Computed values

Q: What does LDA give for hexagonal WReTe4 [P-6m2, No. 187]?
A: The average DOS within approximately ±0.2 eV of the Fermi level is 0.582 states/eV per atom.